{"formula": "Fd3̄m Ge(110)/P4̄m2 InGaAs₂(100) [zincblende (110)] interface", "xc": "r²SCAN+rVV10 with dielectric-dependent hybrid r²SCAN band edges", "remark": "not checked against measurements", "valence offset (film less substrate) [eV]": 0.40, "conduction offset (film less substrate) [eV]": 0.42}